Calculated properties

reduced-density amorphous InGaZnO4 (ρ = 5.24 g cm⁻³), Zn atom (bonded to 5 O; 3.41 Å from the defect) at an O vacancy (charge +2; the missing O was bonded to 1 In, 1 Ga and 2 Zn; nearest metals In at 2.3 Å, Zn at 2.4 Å, Zn at 2.5 Å, Ga at 2.8 Å and Zn at 3.4 Å); LAK on r2SCAN geometries (remark: such values missed their lab check; a learned potential made the glass; the sign means little, as η is near 1); quadrupole coupling C_Q of ⁶⁷Zn: 18.3 MHz